With r2SCAN, we obtain for Ag$_{2}$HgGeSe$_{2}$S$_{2}$ in Pc a heat of formation of -0.27 eV per atom.
With r2SCAN+rVV10, we obtain for WMoO6 in Pmn21 a heat of formation of -2.16 eV per atom.
With r2SCAN+rVV10, we obtain for PbThI$_{6}$ in P$\bar{3}$1c a heat of formation of -1.15 eV per atom.
Calculations on CaOs$_{2}$ in P6$_{3}$/mmc with r2SCAN yield a heat of formation of 0.06 eV per atom.
With r2SCAN, we obtain for ScMoN$_{2}$ in P6$_{3}$/mmc a heat of formation of -1.24 eV per atom.
Calculations on Zn4CrN4S in I-4 with r2SCAN+rVV10 yield a heat of formation of -0.38 eV per atom.
With r2SCAN, we obtain for Zr$_{4}$Ti$_{5}$N$_{10}$ in P$\bar{1}$ a heat of formation of -1.87 eV per atom.
Calculations on Nb$_{3}$W$_{2}$Si$_{3}$C in P6$_{3}$/mcm with r2SCAN+rVV10 yield a heat of formation of -0.55 eV per atom.